| formula | space group | functional | remark | result |
|---|---|---|---|---|
| SnBr2I2 | C2/c | DFT (LDA) | - | directional harmonic mean hole mass ⟨1/m_h*⟩⁻¹ 1.657 m0; shear modulus (VRH average) 5.30 GPa; Young's modulus E in the Hill approximation 13.57 GPa; ν_H 0.281 |
| Sr3Ca2Bi2O2 | P-4m2 | DFT (r2SCAN) | - | directional harmonic mean hole mass ⟨1/m_h*⟩⁻¹ 0.217 m0; highest Γ-point phonon frequency of the simulation cell 404.5 cm-1 |
| In2TiF6 | C2/m | WC | - | directional harmonic mean hole mass ⟨1/m_h*⟩⁻¹ 0.689 m0 |
| GaAl2N2P | P21 | DFT (r2SCAN) | doubtful | directional harmonic mean hole mass ⟨1/m_h*⟩⁻¹ 0.561 m0 |
| Zn8Se5Te3 | P3m1 | AK13 | - | directional harmonic mean hole mass ⟨1/m_h*⟩⁻¹ 0.441 m0 |
| Cd2PbSe2S2 | Fmm2 | DFT (r2SCAN) | - | directional harmonic mean hole mass ⟨1/m_h*⟩⁻¹ 0.447 m0 |
| Cu4Hg2SiGeS8 | Pm | BEEF-vdW | - | directional harmonic mean hole mass ⟨1/m_h*⟩⁻¹ 0.397 m0 |
| AcScSO6 | P312 | optB88-vdW | - | directional harmonic mean hole mass ⟨1/m_h*⟩⁻¹ 1.301 m0 |